First-principles data

Q: What does rev-vdW-DF2 give for one bismuth atom adsorbed on the bare (001) face of β-phase Mo2N?
A: The distance to the nearest Mo atom (at its lowest site) is 2.91 Å, the height above the clean surface's outermost atom (at its lowest site) is 1.79 Å, the Bader charge (at its lowest site) is -0.25 e and the magnitude of its Hirshfeld spin moment (at its lowest site) is 0.00 μB.

Task: estimate the r²SCAN+rVV10 result for a single Ag adatom on Mo(110) under 3% of biaxial tension.
Answer: distance to the nearest Mo atom (at the easiest hop's saddle) 2.70 Å, height above the clean surface's outermost atom (at the easiest hop's saddle) 2.24 Å, Bader charge (at the easiest hop's saddle) -0.25 e and magnitude of its Hirshfeld spin moment (at the easiest hop's saddle) 0.00 μB